DFT results

NbMnP (Pnma), (210) surface
functional: r²SCAN
surface energy σ: 1.79 J m-2

Cu2PdTe6(10-11) surface (P-31m)
functional: r²SCAN+rVV10
electron work function: 4.94 eV

FeC3O3S (P-1)
functional: r²SCAN+rVV10
bulk modulus: 11 GPa

PdBe3Cd4Sn8P16 (I-4)
functional: r²SCAN
magnetic moment per atom: 0.00 μ_B/atom

MgCdZn2Te4 (I-42m)
functional: r²SCAN
volume: 31.6 Å³ per atom

PtSiSb (Pbca)
functional: evGW0
calculated Eg: 0.38 eV

alpha-Y2Si2O7 (P-1), (010) surface
functional: r²SCAN
surface energy σ: 0.97 J m-2

TaNb6Sb(211) surface (Pm-3)
functional: r²SCAN
surface energy σ: 2.38 J m-2

Cu2ZnSiTe2Se2 (C2)
functional: HSE
calculated direct band gap: 1.48 eV
calculated electronic band gap Eg with SOC included: 1.32 eV

BaCu2O2 (I41/amd)
functional: HSE
calculated Eg: 2.59 eV

Ag2HgGeTe2Se2(100) surface (C2)
functional: HSE06, as a correction to r²SCAN+rVV10
HSE06 ionization potential of the most stable surface: 5.11 eV
HSE06 electron affinity: 4.46 eV

HfVGe (P4/nmm), (111) surface
functional: GGA-PBEsol
surface energy σ: 2.26 J m-2